Calculated properties

BaNiF6(11-20)/AlSb(100) interface
functional: r2SCAN+rVV10 with HSE06 band edges
hole barrier from BaNiF6 into AlSb: -3.58 eV
electron barrier from AlSb into BaNiF6: -1.15 eV

BaCu2S2(100)/AsS2(100) interface
functional: r2SCAN+rVV10 with HSE06 band edges
hole barrier from BaCu2S2 into AsS2: 0.57 eV
electron barrier from AsS2 into BaCu2S2: 0.55 eV

AlInP2(100) [zincblende (110)]/Si3Ge(112) [diamond structure (110)] interface, fit 2
functional: r2SCAN+rVV10 with dielectric-dependent hybrid r2SCAN band edges
remark: not checked against measurements
hole barrier from AlInP2 into Si3Ge: -0.96 eV
electron barrier from Si3Ge into AlInP2: 0.62 eV

trigonal GeO2(10-11)/Ca3BiN(110) interface
functional: r2SCAN+rVV10 with HSE06 band edges
hole barrier from GeO2 into Ca3BiN: -3.96 eV
electron barrier from Ca3BiN into GeO2: 0.77 eV